First-principles data

| Compound | Symmetry | Case | Theory | Remark | Result |
|---|---|---|---|---|---|
| Cd₂OS | I-42d | - | r²SCAN | - | lattice constant a 5.493 Å; lattice constant c 10.85 Å; density 5.539 g/cm³; mean distance to the nearest neighbour 2.298 Å; mean distance from S to its 4 nearest neighbours 2.543 Å |
| Hf₂TiSe₄Te₂ | C2/m | ultrathin sheet, 2 layers | HISS | doubtful | electron affinity 5.0 eV |